[r²SCAN+rVV10] alpha-zirconium (P6_3/mmc), (21-30) slab: work function = 3.4 eV; vs experiment: Zr (α, P63/mmc): work function 4.05 eV
[r²SCAN] tau-Ni20AlB14, (111) slab, no spin: work function = 5.2 eV
[r²SCAN] CrSi2-type HfSn2, (0001) slab: work function = 4.0 eV
[r²SCAN] orthorhombic Ca1 Hf2 N3 (Pnma), (010) slab: work function = 1.8 eV
[r²SCAN] elemental ruthenium (Ru), (0001) slab: work function = 5.0 eV; vs experiment: work function 5.52 eV (single crystal, (0001) face, photoemission)
[r²SCAN] orthorhombic Ac1 Rh1 Sr1 (Pmmn), (001) slab: work function = 2.3 eV
[r²SCAN] tetragonal Ag1 Au2 Cu1 (P4/mmm), (103) slab: work function = 4.7 eV
[r²SCAN] orthorhombic Tc4 Ti3 U1 (Pmmm), (112) slab: work function = 4.2 eV
[PBEsol] C15 YIr2 (Fd-3m), (111) slab: work function = 3.1 eV
[r²SCAN] rhombohedral Co1 Fe6 (R-3m), (10-10) slab: work function = 4.1 eV
[r²SCAN] Ti6Al2C (Fm-3m), (111) surface: work function = 4.4 eV
[r²SCAN] monoclinic Ca2 Ga1 Pt2 (C2/c), (111) slab: work function = 2.7 eV
[r²SCAN] rhombohedral Ir2 Ni3 (R-3m), (01-12) slab: work function = 5.0 eV
[r²SCAN] tetragonal Pt2 Sn1 (I4/mmm), (111) slab: work function = 4.7 eV
[r²SCAN] orthorhombic Co1 La1 Nd2 (Pnma), (011) slab: work function = 2.6 eV
[r²SCAN] rhombohedral Co3 Ge2 (R-3m), (01-12) slab: work function = 4.6 eV